r2SCAN+rVV10 predicts that NbSe2I2 in No. 2 has a calculated density of 5.53 g/cm^3, an energy above the convex hull of competing phases of -27 meV/atom and an E_coh of 3.69 eV atom⁻¹. DFT (r2SCAN) predicts that Sr2YCu3O7 in No. 47 has a calculated density of 5.83 g/cm^3, an energy above the convex hull of competing phases of 19 meV/atom, an E_coh of 5.10 eV atom⁻¹ and a N(EF) of 0.18 per eV per atom. DFT (PBE) predicts that LuTh2Al6 in No. 191 has a calculated density of 6.52 g/cm^3, an energy above the convex hull of competing phases of 60 meV/atom, an E_coh of 4.55 eV atom⁻¹ and a N(EF) of 0.47 per eV per atom. DFT (PBEsol) predicts that BaIn6 in Cmmm has a calculated density of 6.79 g/cm^3 and a N(EF) of 0.47 per eV per atom. DFT (r2SCAN) gives Ca2TlN in Cmcm a calculated density of 5.60 g/cm^3, an energy above the convex hull of competing phases of -23 meV/atom, an E_coh of 3.56 eV atom⁻¹ and a N(EF) of 0.29 per eV per atom. DFT (r2SCAN) gives Zr4CN3 in No. 139 a calculated density of 7.06 g/cm^3, an energy above the convex hull of competing phases of -1 meV/atom, an E_coh of 7.34 eV atom⁻¹ and a N(EF) of 0.27 per eV per atom. r2SCAN+rVV10 gives GeTe in P63mc a calculated density of 5.93 g/cm^3 and an E_coh of 3.30 eV atom⁻¹. Experiment gives GeTe (R3m) a density of 6.2 g/cm³ and a cohesive energy of 589 kJ/mol (heats of formation). DFT (r2SCAN) gives YCuPb in No. 186 a calculated density of 8.89 g/cm^3, an energy above the convex hull of competing phases of 21 meV/atom, an E_coh of 4.12 eV atom⁻¹ and a N(EF) of 0.12 per eV per atom. r2SCAN+rVV10 predicts that Hg2SiSe4 in No. 82 has a calculated density of 6.85 g/cm^3, an energy above the convex hull of competing phases of -9 meV/atom and an E_coh of 2.81 eV atom⁻¹. DFT (r2SCAN) predicts that Tl3TaO4 in P63/m has a calculated density of 7.21 g/cm^3 and an E_coh of 5.00 eV atom⁻¹. DFT (PBEsol) predicts that HoAlSiO in No. 129 has a calculated density of 5.85 g/cm^3 and a N(EF) of 0.06 per eV per atom. rev-vdW-DF2 gives Cd3HfCl6 in No. 12 a calculated density of 4.54 g/cm^3. DFT (PBEsol) gives CaMgCu2Ge2 in No. 129 a calculated density of 5.23 g/cm^3 and a N(EF) of 0.42 per eV per atom. DFT (PBE) gives LaMn2B6 in No. 71 a calculated density of 6.11 g/cm^3, an energy above the convex hull of competing phases of 6 meV/atom, an E_coh of 6.03 eV atom⁻¹ and a N(EF) of 0.47 per eV per atom. r2SCAN+rVV10 gives AcAgSb2 in No. 44 a calculated density of 8.48 g/cm^3, an E_coh of 3.98 eV atom⁻¹ and a N(EF) of 0.205 per eV per atom. DFT (r2SCAN) gives SrCu2S2 in I4/mmm a calculated density of 5.20 g/cm^3, an energy above the convex hull of competing phases of 59 meV/atom and an E_coh of 4.16 eV atom⁻¹. DFT (PBE) gives HfSe in No. 194 a calculated density of 11.00 g/cm^3, an energy above the convex hull of competing phases of 97 meV/atom, an E_coh of 5.58 eV atom⁻¹ and a N(EF) of 0.30 per eV per atom. r2SCAN+rVV10 predicts that Ba2NiH6 in No. 12 has a calculated density of 4.33 g/cm^3, an energy above the convex hull of competing phases of 46 meV/atom and an E_coh of 3.08 eV atom⁻¹. DFT (r2SCAN) predicts that SnGe2O6 in No. 162 has a calculated density of 6.57 g/cm^3, an energy above the convex hull of competing phases of 21 meV/atom and an E_coh of 4.93 eV atom⁻¹. DFT (r2SCAN) predicts that BaPbAlNbO6 in No. 216 has a calculated density of 7.52 g/cm^3, an energy above the convex hull of competing phases of 45 meV/atom and an E_coh of 5.98 eV atom⁻¹. r2SCAN+rVV10 predicts that Sc3SnC in No. 221 has a calculated density of 4.80 g/cm^3, an energy above the convex hull of competing phases of -126 meV/atom, an E_coh of 5.69 eV atom⁻¹ and a N(EF) of 0.50 per eV per atom. DFT (r2SCAN) predicts that Sc2InZrN2 in No. 194 has a calculated density of 5.85 g/cm^3, an energy above the convex hull of competing phases of 13 meV/atom, an E_coh of 5.89 eV atom⁻¹ and a N(EF) of 0.23 per eV per atom. DFT (r2SCAN) gives ZrTi2O6 in I-42d a calculated density of 4.65 g/cm^3, an energy above the convex hull of competing phases of 49 meV/atom and an E_coh of 6.98 eV atom⁻¹. In experiments on ZrTi2O6 (srilankite, Pbcn), the density is 4.77 g/cm³. rev-vdW-DF2 predicts that Rb3ReNCl5 in No. 1 has a calculated density of 3.74 g/cm^3 and an energy above the convex hull of competing phases of 101 meV/atom.